We ran HSE06 on U₃Na₂S₈ in C2/m and found that its calculated bandgap is 0.35 eV.
We ran r²SCAN on potassium aluminum molybdate in P3̄m1 and found that its elastic shear modulus is 30.8 GPa, its modulus of elasticity is 75.0 GPa, its Poisson's ratio is 0.22, its theoretical density is 3.42 g/cc, its bulk modulus B is 34.0 GPa and its universal elastic anisotropy index is 1.4. In the lab, KAlMo2O8 (P-3m1) shows a density of 3.4 g/cm³ (X-ray density).
We ran r²SCAN on PuB₄O₈ in C2/c and found that its closest B–O contact distance is 1.44 Å and its closest Pu–O contact distance is 2.28 Å.
We ran r²SCAN on Li₇CmO₆ in P1 and found that its formation energy relative to the convex hull is 51 meV/atom, its energy of cohesion is 4.38 eV atom⁻¹, its theoretical density is 4.62 g/cc, its total magnetization is 5 μB per formula unit and its formation energy E_f calculated with spin–orbit coupling (SOC) is -2.131 eV atom⁻¹.
When In₂Pd₉Nb in P4/mmm is calculated with r²SCAN, the principal component of the electric field gradient at the niobium site is 0.29 ×10²¹ V/m², the niobium electric field gradient (EFG) asymmetry parameter is 0.00, the Nb NQCC (absolute value) is 2.21 MHz, the highest Nb NQR frequency is 0.368 MHz, the principal component of the electric field gradient at the indium site is 0.75 ×10²¹ V/m² and the indium electric field gradient (EFG) asymmetry parameter is 0.00.
We ran r²SCAN on In₂Pt₂O₇ in Fd3̄m and found that its formation energy relative to the convex hull is 0.0 meV/atom, its energy of cohesion is 4.57 eV atom⁻¹, its theoretical density is 9.74 g/cc and its formation energy E_f calculated with spin–orbit coupling (SOC) is -1.306 eV atom⁻¹.
We ran r²SCAN on GaRhLa₂ in P2₁/m and found that its formation energy from the elements is -0.72 eV atom⁻¹.
When A15 PdV₃ in Pm3̄n is calculated with r²SCAN, the PDOS(EF) of vanadium 3d orbitals per eV per atom of V is 0.95 and the PDOS(EF) of palladium 4d orbitals per eV per atom of Pd is 0.30.
We ran HSE06 on CuBa₂O₂Br in R3̄m and found that its calculated bandgap is 3.82 eV.
We ran r2SCAN+U on CoSrLi₂O₄ in I4̄2m and found that its principal component of the electric field gradient at the oxygen site is 3.80 ×10²¹ V/m², its oxygen electric field gradient (EFG) asymmetry parameter is 0.05, its O NQCC (absolute value) is 2.35 MHz and its highest O NQR frequency is 0.706 MHz.
We ran r²SCAN on Bi₂Pt₃Se₂ in I2₁3 and found that its density of states at the Fermi energy is 0.22 per eV per atom.
When Ir₄RhCa₂B₄ in Fmmm is calculated with r²SCAN, the interband ε2 at 0.5 eV is 24, the interband ε2 at 0.75 eV is 17, the interband ε2 at 1 eV is 16, the interband ε2 at 1.25 eV is 19, the interband ε2 at 1.5 eV is 22 and the interband ε2 at 2 eV is 16.
When ScCoAgF₆ in P3̄1c is calculated with r2SCAN+U, the formation energy from the elements is -2.90 eV atom⁻¹.
We ran r²SCAN on Sn₅La₈As in I4̄ and found that its total magnetic moment per atom is 0.00 μB/atom.
When MnHfO4 in P2/c is calculated with r2SCAN+U, the elastic stiffness C44 is 38.1 GPa, the elastic stiffness C55 is 106 GPa, the elastic stiffness C66 is 124 GPa, the elastic stiffness C15 is -13.8 GPa, the elastic stiffness C25 is -97.0 GPa and the elastic stiffness C35 is -41.1 GPa.
When B1 cerium arsenide is calculated with r2SCAN+rVV10, the interband ε2 at 0.5 eV is 9.8, the interband ε2 at 0.75 eV is 4.0, the interband ε2 at 1 eV is 2.8, the interband ε2 at 1.25 eV is 6.3, the interband ε2 at 1.5 eV is 8.5 and the interband ε2 at 2 eV is 9.5.
We ran r²SCAN on InBe₂NaF₈ in C2/m and found that its electron density-of-states effective mass is 0.89 m_e, its Nc at 300 K is 2.1e+19 cm⁻³, its spacing of the two lowest CBs is 3.54 eV, its hole effective mass mp* is 8.2 m_e, its mdh* is 9.6 m_e and its valence-band effective DOS at 300 K is 7.5e+20 cm⁻³.
We ran r2SCAN+rVV10 on C₆H₅ClN₂O in P2₁/c and found that its Cl NQCC (absolute value) is 69.2 MHz and its highest Cl NQR frequency is 34.8 MHz.
When AgPt₁₂Rh₅ in C2/m is calculated with r²SCAN, the V/N is 15.0 Å^3/atom.
We ran r²SCAN on Ti4InGeN2 in P-6m2 and found that its elastic shear modulus is 92.1 GPa, its modulus of elasticity is 233 GPa, its Poisson's ratio is 0.26, its theoretical density is 6.24 g/cc, its bulk modulus B is 163 GPa and its universal elastic anisotropy index is 0.25.
We ran r²SCAN on CuIrRhTa in F4̄3m and found that its L* is 76, its color coordinate a* is 5, its b* (CIELAB color) is -4 and its chroma (C*ab) is 7.
When Ag₄SbSe₅ in I4/m is calculated with r²SCAN, the reflectivity (450 nm) is 35 %, the reflectivity (550 nm) is 38 %, the reflectivity (633 nm) is 34 % and the reflectivity (650 nm) is 36 %.
When molybdenum pentachloride in P1̄ is calculated with r2SCAN+U+rVV10, the magnetic ordering (Curie) temperature is 23 K, the mean-field transition temperature TMF is 55 K, the paramagnetic Curie–Weiss temperature is 55 K and the spin wave (SW) bandwidth WSW is 54 meV. In experiments on MoCl5 (C2/m), the Curie temperature is 22 K and the Curie-Weiss temperature is 23 K.
We ran r²SCAN on TaZrC₂ in P4/mmm and found that its density of states at the Fermi energy is 0.27 per eV per atom.